P9Sb40Se51 glass; r²SCAN (remark: a learned potential made the glass); static dielectric constant: 27.8
Ge12S45Sn5Te38 glass; r²SCAN (remark: a learned potential made the glass); static dielectric constant: 14.3
Ti0.77Si0.23O2 glass; r²SCAN (remark: a learned potential made the glass); static dielectric constant: 20.4
Si0.45Y0.29Al0.17B0.09O1.725 glass; r²SCAN (remark: a learned potential made the glass); static dielectric constant: 8.42
Si0.5B0.44K0.06O1.69 glass; r²SCAN (remark: a learned potential made the glass); static dielectric constant: 4.15
Ta0.5Ti0.3Te0.2O2.25 glass; r²SCAN (remark: a learned potential made the glass); static dielectric constant: 19.3
amorphous Sb45Ag5Se50; r²SCAN (remark: a learned potential made the glass); static dielectric constant: 27.7
Se0.5Ga0.3Ge0.2 glass; r²SCAN (remark: a learned potential made the glass); static dielectric constant: 16.1